Formula, Space group, Case, Functional, Density of states N(E) averaged over approximately E_F ± 0.2 eV [states/eV per atom]
Hf3Ru2Ni, P4/mmm, "(110) surface, 4.5 Å film", GGA-PBEsol, 0.601